Calculated properties

Within r²SCAN, Ca2Ni3Si6 (Cmmm) is found to have a net magnetic moment μ of 0.0 μB per atom.

CuFeS2 (I-42d) was studied in r²SCAN, where its net magnetic moment μ equals 0.0 μB per atom.

NbSCl (P2_1/m) was studied in r²SCAN+rVV10, where its calculated energy gap equals 0.0 eV.

Within r²SCAN+U, FeThI5Cl (P1) is found to have a calculated energy gap of 2.4 eV.